Simulation summary

Sr6Si2ON (Fm-3m) | r2SCAN+rVV10 | ΔEf: -1.07 eV atom⁻¹
Ba3Ir2Zn7 (I4/mmm) | r²SCAN | interband contribution to ε2 at 3 eV: 8.3 | interband contribution to ε2 at 5 eV: 6.2
Ca3Al8 (Immm) | r²SCAN | interband contribution to ε2 at 3 eV: 16 | interband contribution to ε2 at 5 eV: 4.3
Sr4Pt3Ag (Pmm2) | r²SCAN | intensity reflection coefficient at 450 nm: 45 % | intensity reflection coefficient at 550 nm: 42 % | intensity reflection coefficient at 633 nm: 45 % | intensity reflection coefficient at 650 nm: 46 %
C3H7NS (P212121) | r2SCAN+rVV10 | C 2p PDOS per atom integrated over occupied states: 2.9 | occupied C 2p band center relative to the valence band maximum: -5.76 eV | H 1s PDOS per atom integrated over occupied states: 0.6 | occupied H 1s band center relative to the valence band maximum: -5.85 eV | N 2p PDOS per atom integrated over occupied states: 2.8 | occupied N 2p band center relative to the valence band maximum: -5.53 eV
AgCu2F6 (P21/c) | r²SCAN | mh at 9° to [001]: 6.9 m₀ | hole eff. mass (b direction): 8.2 m₀ | hole effective mass at 9° from the normal to the bc plane: 9.6 m₀
Sc2Zn4Al3 (Cmce) | r²SCAN | width of the energy range where the principal components of Re ε differ in sign: 0.00 eV | mean imaginary dielectric constant ε₂ due to interband transitions at wavelengths of 800 to 2500 nm: 44
Fe2WSi (P4/mmm) | r²SCAN | unscreened Drude ħω_p: 3.72 eV | minimum unscreened plasma energy over polarizations: 2.87 eV | lowest bulk plasmon energy: 22.52 eV | percentage of solar radiation absorbed by an opaque slab: 43 % | luminous transmittance of a 10 nm thick film: 19 % | width of the energy range where the principal components of Re ε differ in sign: 0.00 eV
YIn3S6 (P21/m) | r²SCAN | Y 4d PDOS per atom integrated over occupied states: 1.7 | In 5s PDOS per atom integrated over occupied states: 0.9 | occupied In 5s band center relative to the valence band maximum: -6.07 eV | In 5p PDOS per atom integrated over occupied states: 1.5 | S 3p PDOS per atom integrated over occupied states: 4.7 | occupied S 3p band center relative to the valence band maximum: -2.33 eV
MgGaVO4 (P4122) | r2SCAN+U | in-plane electron effective mass m*ab: 3.4 m₀ | electron effective mass along the c axis: 12 m₀
KCd(CO3)F (P-6c2) | r²SCAN | bulk modulus: 50 GPa
Sr4SnBi (P4/mmm) | r²SCAN | DOS at the Fermi level (SOC included): 0.41 per eV per atom
Ir3Te4Se2 (C2/m) | r²SCAN | shear modulus: 56.9 GPa | tensile modulus: 144 GPa | Poisson's ratio ν: 0.27 | density ρ: 10.2 g/cm3 | bulk modulus B: 97.8 GPa | AU: 0.47
CsMg2Zn2P3 (Pmmm) | r²SCAN | bulk modulus: 38 GPa
Au4Zn4Sn (I4/m) | r²SCAN | dNN(Zn–Zn): 2.57 angstrom | shortest Au–Zn distance: 2.60 angstrom | shortest Zn–Sn distance: 3.02 angstrom
NaVO2F2 (P21) | GW (G0W0 from r2SCAN) | calculated bandgap energy: 4.56 eV
Sc8Ru2Al (Imm2) | r²SCAN | absolute value of the nuclear quadrupole coupling constant of aluminum: 3.07 MHz | frequency of the uppermost Al NQR line: 0.841 MHz
Ca2AgZn3 (Fmmm) | r²SCAN | interband contribution to ε2 at 0.5 eV: 70 | interband contribution to ε2 at 0.75 eV: 22 | interband contribution to ε2 at 1 eV: 18 | interband contribution to ε2 at 1.25 eV: 20 | interband contribution to ε2 at 1.5 eV: 16 | interband contribution to ε2 at 2 eV: 6.6
CaY2Ge4O12 (Cmme) | r²SCAN | average Bader volume per Ca atom: 12.1 Å³ | average Bader volume per Y atom: 12.4 Å³ | average Bader volume per Ge atom: 7.7 Å³ | average Bader volume per O atom: 15.4 Å³
ordered CsNa0.5Li1.5As (Pm) | r2SCAN+rVV10 | average QTAIM charge of Cs: 0.65 e | average QTAIM charge of Na: 0.76 e | average QTAIM charge of Li: 0.85 e | average QTAIM charge of As: -2.31 e
K3Mg2H7 (I4/mmm) | r²SCAN | rate of change of the band gap with pressure: 93.3 meV/GPa | calculated slope of Eg versus the natural logarithm of volume: -2.64 eV | calculated direct band gap deformation potential ∂Eg,dir/∂ln V: -1.31 eV | bulk modulus B: 28.3 GPa
KVO2(SeO4)·3H2O (P21) | r2SCAN shifted to the HSE06 gap | refractive index at 589 nm in a direction 4° from the a axis: 1.67 | refractive index along the b axis at 589 nm: 1.72 | refractive index at 589 nm approximately along c*: 1.79
MgV2Ir3 (P4/mmm) | r²SCAN | absolute value of the nuclear quadrupole coupling constant of vanadium: 1.00 MHz | frequency of the uppermost V NQR line: 0.215 MHz
Ca3Mg2Au2P4 (P-3m1) | r²SCAN | EFG tensor eigenvalue Vzz for Mg: 0.26 ×10²¹ V/m² | (Vxx − Vyy)/Vzz at the Mg site: 0.00 | absolute value of the nuclear quadrupole coupling constant of magnesium: 1.27 MHz | frequency of the uppermost Mg NQR line: 0.381 MHz